When ordered Cd0.5Zn0.5SiSb0.5P1.5 (#1) is calculated with DFT (r2SCAN), the lowest q = 0 optical phonon frequency ν_opt (minus sign if imaginary) is 71.44 cm⁻¹.
We ran DFT (PBEsol) on SnInAu (#131) and found that its lowest q = 0 optical phonon frequency ν_opt (minus sign if imaginary) is 49.46 cm⁻¹, its phonon-limited in-plane resistivity ρab at 300 K is 12.49 μΩ-cm, its phonon-limited resistivity along the c axis at 300 K is 13.66 μΩ-cm, its λ is 0.458 and its electron MFP at 300 K is 10.50 nm.
When ordered AlP0.25As0.25Sb0.5 (#160) (shear strain of +1.2% between the [1-100] and [11-20] directions) is calculated with DFT (r2SCAN), the lowest q = 0 optical phonon frequency ν_opt (minus sign if imaginary) is 47.13 cm⁻¹.
When HfRuRhGa (F-43m) (+4.5% biaxial strain in the (001) plane, other dimensions held) is calculated with DFT (r2SCAN), the lowest q = 0 optical phonon frequency ν_opt (minus sign if imaginary) is 135.9 cm⁻¹.
We ran hybrid DFT (HSE06) on Zn4BeSe4Te (#8) and found that its lowest q = 0 optical phonon frequency ν_opt (minus sign if imaginary) is 53.93 cm⁻¹.
We ran DFT (PBEsol) on BaCuSn (P4/nmm) and found that its lowest q = 0 optical phonon frequency ν_opt (minus sign if imaginary) is 22.21 cm⁻¹.
When ilmenite-type MnNiO3 (R-3) is calculated with hybrid DFT (HSE06), the lowest q = 0 optical phonon frequency ν_opt (minus sign if imaginary) is 194.2 cm⁻¹.
We ran DFT (PBEsol) on Cs2KWF6 (Fm-3m) and found that its lowest q = 0 optical phonon frequency ν_opt (minus sign if imaginary) is -45.84 cm⁻¹.
When ordered Ga0.625Al0.375Sb0.5As0.5 (#38) (uniaxial strain ε = +1.5% along [100]) is calculated with DFT (PBEsol), the lowest q = 0 optical phonon frequency ν_opt (minus sign if imaginary) is 47.90 cm⁻¹.
We ran hybrid DFT (HSE06) on Ca2AgCuAs2 (P-6m2) and found that its lowest q = 0 optical phonon frequency ν_opt (minus sign if imaginary) is 28.60 cm⁻¹.
We ran DFT (PBEsol) on Sb2GaN2As (#156) and found that its lowest q = 0 optical phonon frequency ν_opt (minus sign if imaginary) is 68.09 cm⁻¹.
When AgSrO2 (#123) (uniaxial strain ε = +1.6% along [001]) is calculated with hybrid DFT (HSE06), the lowest q = 0 optical phonon frequency ν_opt (minus sign if imaginary) is 97.35 cm⁻¹.